Calculated properties

| Compound | Space group | Case | Functional | Result |
|---|---|---|---|---|
| Ga2AlNi6Y6 | Immm | - | PET-OMat-S (machine-learned potential) | ΔHf -0.6 eV per atom |
| Ta2Co3Sn | P63/mmc | (10-10) surface, 4.3 Å film | PBEsol | DOS within ~0.2 eV of EF 1.242 states/eV per atom |
| TaZrHfTe6 | Cm | - | rVV10 | DOS within ~0.4 eV of EF 0.495 states/eV per atom |
| Nb2BAs (11-20) surface | P6_3/mmc | 6.7 Å film | r²SCAN | DOS within ~0.2 eV of EF 0.541 states/eV per atom |
| Ti6C5 | - | (110) film, about 9 Å thick, with Nb for the outermost Ti | HSE06 | magnetization M 0.1 Bohr magnetons per atom |
| Pt3SnS8 | P-3m1 | - | r2SCAN+D3(BJ) | hole effective mass (harmonic mean over directions) 0.933 m_e; SnS2–PtS2 mixing energy (P-3m1 endmembers as reference) -8.366 meV per atom |
| Ni3CoFe2 | Cmmm | - | PBEsol | magnetization M 1.5 Bohr magnetons per atom |
| CoCu4 | - | (0001) film, about 10 Å thick ({111} on the underlying cubic axes) | HSE06 | calculated energy gap 0.0 eV |
| Sn2RhLa6 (10-10) surface | P-62m | 7.3 Å film | PBEsol | surface energy σ 1.0 J/m2 |
| NiMo2W3 (010) surface | Amm2 | 6.4 Å film | PBEsol | vacuum work function 4.3 eV |
| AuPt2 (0001) surface | P-3m1 | 20.9 Å film | HSE06 | DOS within ~0.2 eV of EF 0.774 states/eV per atom |
| ZrSrPI | R3m | Ca at the Sr position, 1 in 7 | r²SCAN | ΔE_sub 0.0 eV |